First-principles data

crystal & space group & case & theory & remark & result \\
\hline
zinc oxide & Pnma, #62 & (001) slab, 13.0 Å thick film & r²SCAN+D3(BJ) & - & surface formation energy 0.85 J/m2 \\
Al$_{6}$Ni$_{3}$NbTa$_{2}$ & Cm, #8 & - & r²SCAN+SOC & - & average DOS within approximately ±0.4 eV of the Fermi level 0.596 states/eV per atom \\
ZnHf$_{3}$O & Cmcm, #63 & - & vdW-DF-C09 & - & average DOS within approximately ±0.2 eV of the Fermi level 0.608 states/eV per atom \\
InGaPSb & Pmm2 & (100) surface, 14.7 Å film & rev-vdW-DF2 & - & E$_{vac}$ − E$_{CBM}$ 4.29 eV \\
Ni2CuIn2 & - & (11-20) film, about 8 Å thick (on the ordered crystal's own axes), with Sn for the outermost In & SOGGA & - & work function Φ 4.53 eV \\
Ir$_{8}$V & I4/mmm, #139 & - & vdW-DF3-opt1 & - & average DOS within approximately ±0.4 eV of the Fermi level 0.899 states/eV per atom \\
Sb$_{6}$S$_{4}$Te$_{5}$ & C2/m, #12 & - & PET-MAD-S 1.6+D3(BJ) (machine-learned potential) & - & bulk modulus B$_{0}$ 31 GPa \\
Hf4CoBi2 & I4/mcm & (100) surface, 10.9 Å film & DFT-r2SCAN & - & average DOS within approximately ±0.2 eV of the Fermi level 0.937 states/eV per atom \\
Ag$_{3}$Ni$_{2}$PtO$_{6}$ & C2/m, #12 & neutral missing Ag atom (site 1 of 2), 36-atom cell, chemical potentials of the pure elements & r²SCAN+rVV10 & doubtful: it includes the strain energy of another functional's geometry & formation enthalpy 0.94 eV \\
SnZrCu$_{4}$S$_{6}$ & Cm, #8 & - & PET-MAD-S 1.6 (machine-learned potential) & - & cell volume per atom 19.8 Å^3/atom \\
Al$_{5}$NiPtBa & Imm2, #44 & - & SevenNet-0 (machine-learned potential) & - & cell volume per atom 19.6 Å^3/atom \\
A15 AlV$_{3}$ & - & Nb dopant on an Al site, doped with 12.5% niobium & SOGGA & - & average DOS within approximately ±0.4 eV of the Fermi level 1.375 states/eV per atom \\